formula; functional; valence offset (film less substrate) [eV]; conduction offset (film less substrate) [eV]
P-3m1 Ge2Sb2Te5(0001) on Pmmm KAuO2(001); r2SCAN+rVV10 with HSE06 band edges; 0.646; -1.92